Calculated properties

r2SCAN on r2SCAN+rVV10 geometries run on SiO2(101) (α-cristobalite, single SiOH: 4.9 nm⁻²), surface O atom (bonded to H and Si, and to In of the adsorbate; donating an H bond to O; 0.1 Å below the adsorbate-free surface's top heavy atom) beside the adsorbed product of the step O-InCl2* + Sb(SiMe3)3 → O-InCl(Sb(SiMe3)2)* + SiMe3Cl (earlier: InCl3 monomer binds at O-H and loses Cl as HCl), coverage = 0.61/nm2 (remark: the product may have lower forms) finished: ground-state q_Bader(O) = -1.47 e
r2SCAN molecular dynamics run on indium gallium zinc oxide, O knock-on, Ga/Zn-ordered layered cell with b shortest and c longest, coordinated by 3 In and 1 Zn, 182-atom cell, 0 K, kick tilted about 3° from [100], 60° off the closest bond direction, missing the In atom 3.9 Å downrange by 0.9 Å finished: peak kinetic energy of any non-PKA atom (11.9 eV recoil) = 0.7 eV, peak kinetic energy of any non-PKA atom (13.1 eV recoil) = 0.8 eV, peak kinetic energy of any non-PKA atom (14.3 eV recoil) = 1.0 eV
LAK on r2SCAN geometries run on amorphous In-Ga-Zn oxide (In:Ga:Zn = 5:1:3), In atom (bonded to 6 O; to 5 O without the defect; 3.72 Å from the defect) at an O vacancy (charge +2; the missing O was bonded to 2 In and 2 Zn; nearest metals Zn at 2.4 Å, In at 2.6 Å, Zn at 2.6 Å, In at 2.7 Å and In at 3.3 Å) (remark: such values missed their lab check, which had only other elements; a learned potential made the glass; includes a lasting rearrangement of the glass; the sign means little, as η is near 1) finished: ¹¹⁵In quadrupolar coupling constant C_Q = 364 MHz
RPBE run on Mo diffusion along the Σ7 (21-30)[0001] symmetric tilt grain boundary in hcp Ru (remark: the same calculation in r2SCAN missed its lab check) finished: activation energy for diffusion along [4-510] (including any defect formation energy) = 3.51 eV
r2SCAN run on amorphous Ga-Zn oxide (Ga:Zn = 1:5), O atom (bonded to 2 Ga and 1 Zn; 2.77 Å from the defect) (the higher in coupling of 2 such) at an O vacancy holding two H (charge 0; as two H on metals; the missing O was bonded to 1 Ga and 3 Zn; nearest metals Zn at 1.6 Å, Ga at 2.0 Å, Zn at 2.2 Å, Zn at 2.3 Å and Ga at 3.3 Å) (remark: such values missed their lab check; a learned potential made the glass) finished: oxygen-17 quadrupolar coupling C_Q = 5.22 MHz, asymmetry parameter of the nuclear quadrupole interaction = 0.52
r2SCAN run on aluminium nitride (P63mc, hexagonal), titanium on the aluminum sublattice at a threading screw dislocation with b = [0001], [0001] Burgers vector, [0001] line, energetically preferred core among those found, defect–defect distance along the line 10.0 Å finished: nearest-neighbor distance of Ti at the dislocation core, charge state 0 = 2.10 Å, Loewdin partial charge of the titanium atom at the dislocation core, for overall defect charge 0 = 1.31 e, Hirshfeld magnetic moment of Ti at the dislocation core in charge state 0 = 0.86 μB, core-centre distance of the minimum-energy site, charge 0 = 1.9 Å, percentage excess in Voronoi volume, in the pristine core, at its preferred site in charge state 0 = 18.8 %
RPBE//rev-vdW-DF2 run on C2H5 on Cp-precovered Ir(111) (1.9 Cp/nm²), in-plane cell area 1.61 nm² (remark: the same calculation in rev-vdW-DF2 missed its lab check on clean surfaces; the layer has a lower arrangement that the search missed; the clean surface's cell may differ in width) finished: change in adsorption energy relative to the clean surface (positive = weaker binding) = 0.10 eV
r2SCAN+rVV10 run on stepped Si(001)-(2×1) with rebonded SB steps, H-terminated except at the reaction site, reaction B2H6(g) → BH3* + BH3(g) (dissociative adsorption) at two neighbouring rebonded atoms at a step's foot (bare Ge and bare Ge), A = 4.73 nm² per surface cell finished: change in the pre-reaction adsorption energy on including ZPE = 0.01 eV, zero-point energy correction to the reaction energy from the separated reactants to the separated products = -0.25 eV